Computed values

compound & space group & system & method & r2SCAN molecular adsorption energy of NH₃ [eV] \\
\hline
rhombohedral HfTi₃C₃N (011̄8) surface & R3m & - & DFT-r2SCAN & -1.04 \\
MgMnSc4Se8 & F-43m & (110) surface & DFT-r2SCAN & -1.29 \\
hexagonal Sc₃Ni₁₃B₂ (0001) surface & P6/mmm & - & DFT-r2SCAN & -1.10 \\
SrZr4CN4 & R-3m & (0001) surface & DFT-r2SCAN & -0.93 \\
NaCl-type neodymium monoxide (100) surface & - & - & DFT-r2SCAN & -0.80 \\
orthorhombic Ba₂Ca₃C₃P₂ (010) surface & Pnma & - & DFT-r2SCAN & -1.04 \\
Heusler Co₂ZrSn (110) surface & - & - & DFT-r2SCAN & -1.16 \\
orthorhombic DyCo₂Ga (001) surface & Pmma & - & DFT-r2SCAN & -0.98 \\
rhombohedral La₂Th₃CN₄ (101̄10) surface & R3̄m & - & DFT-r2SCAN & -0.61 \\
orthorhombic La₂ThTe₅ (011) surface & Pnma & - & DFT-r2SCAN & -1.18 \\
YCr4C4 & I4/m & (100) surface & DFT-r2SCAN & -1.11 \\
orthorhombic CeSiO (130) surface & Cmcm & - & DFT-r2SCAN & -0.86 \\
orthorhombic LaCoSn₂ (110) surface & Cmcm & - & DFT-r2SCAN & -0.84 \\
tetragonal Ba₅Zn₃O (001) surface & P4/mmm & - & DFT-r2SCAN & -0.56 \\
TaB & Cmcm & (111) surface & DFT-r2SCAN & -1.39 \\
rhombohedral Mo₃Se₄ (101̄1) surface & R3̄ & - & DFT-r2SCAN & -1.28 \\
monoclinic Ba₂ZnGa (101̄) surface & P2₁/m & - & DFT-r2SCAN & -0.55 \\
orthorhombic YNi₄Ge (010) surface & Cmmm & - & DFT-r2SCAN & -0.90 \\
monoclinic Ba₂CBi (010) surface & Cc & - & DFT-r2SCAN & -0.75 \\
Th4Ge3Bi & Cmcm & (010) surface & DFT-r2SCAN & -0.86 \\
tetragonal LaZnSnO (102) surface & P4/nmm & - & DFT-r2SCAN & -0.77 \\
monoclinic TiNi₁₄Si (001) surface & C2/m & - & DFT-r2SCAN & -1.38 \\
trigonal Sc₄As₃Se (101̄0) surface & P3̄m1 & - & DFT-r2SCAN & -1.12 \\
triclinic Y₅GaTe₄ (110) surface & P1̄ & - & DFT-r2SCAN & -1.06 \\